First-principles data

rev-vdW-DF2 predicts that the reaction Ru(acac)2(CO)2* → Ru(acac)2(CO)* + CO* on Ru(0001) precovered with 5.7 CO per nm² (1.59 nm² cell, acac: acetylacetonate) has a Ru-C distance in the transition state (breaking bond) of 2.60 Å, a magnitude of the transition state's imaginary frequency (rigid slab) of 160 cm-1, a net Bader charge on the adsorbate in the transition state of -0.52 e and a zero-point correction to the forward barrier of -0.01 eV.